Compound	Space group	System	Functional	Remark	Surface energy γ [J/m^2]
B4PAs2Sb	R3m	(11-20) face, 3.4 Å film	DFT-LDA	doubtful: it includes the strain energy of another functional's geometry	1.20
RuPt4Pd	P4/mmm	(110) face, 5.8 Å film	HSE	doubtful: it includes the strain energy of another functional's geometry	2.18
YGaGe	P3m1	(11-20) face, 6.2 Å film	HISS	doubtful: it includes the strain energy of another functional's geometry	1.04
NaAcPb2S4	I4/mmm	(100) face, 11.8 Å film	r2SCAN+SOC	doubtful: it includes the strain energy of another functional's geometry	0.31
VGeO4	I41md	(110) surface, 6.6 Å film	HSE	-	0.99
Hf2InB2	Cmmm	(110) surface, 6.1 Å film	HSE	doubtful: it includes the strain energy of another functional's geometry	2.36
BeCd3Te4	I-42m	(100) face, 15.7 Å film	vdW-DF3-opt2	doubtful: it includes the strain energy of another functional's geometry	0.77
HfNbWC3	P3m1	(11-20) surface, 7.9 Å film	GGA-PBEsol	-	3.29
Ga2BN2P	Imm2	(100) face, 4.8 Å film	PBEsol+D3(BJ)	doubtful: it includes the strain energy of another functional's geometry	1.88
MgCuP	P63mc	(10-10) face, 3.4 Å film	DFT-LDA	doubtful: it includes the strain energy of another functional's geometry	1.26
Sr4O3F2	C2/m	(010) surface, 3.6 Å film	SevenNet-l3i5+D3(BJ) (machine-learned potential)	-	0.87
ScGaO3	C2/c	(001) face, 7.9 Å film	HSE	-	1.37
NbRh	P2/m	(001) face, 11.3 Å film	GGA-PBEsol	-	2.41
TaPt	Cmcm	(110) surface, 10.8 Å film	PET-MAD-S 1.6 (machine-learned potential)	-	2.34
GaB4As5	Imm2	(100) face, 6.9 Å film	HSE	doubtful: it includes the strain energy of another functional's geometry	1.12
SrMgPd	Pnma	(100) face, 15.0 Å film	r²SCAN	-	0.89
Ag4SbSe4	C2/m	(110) surface, 7.4 Å film	HSE	doubtful: it includes the strain energy of another functional's geometry	0.22
Hf4MoPd	P4/mmm	(101) face, 9.4 Å film	r2SCAN+SOC	doubtful: it includes the strain energy of another functional's geometry	2.26
Sr2IrAuIn4	Amm2	(010) face, 9.0 Å film	r²SCAN	-	0.94
KBiTe2	R-3m	(10-10) face, 5.2 Å film	r²SCAN	-	0.49
VTa2NbC4	R-3m	(11-20) face, 7.7 Å film	HSE	doubtful: it includes the strain energy of another functional's geometry	3.44
Ti4Nb2Mo	P-1	(001) surface, 12.1 Å film	PET-OMAD-S (machine-learned potential)	-	2.00
HfZrSbAs	P-6m2	(11-20) face, 5.8 Å film	r²SCAN	-	1.45
RhCoCu2Al6	P3m1	(11-20) face, 4.1 Å film	r²SCAN	-	1.61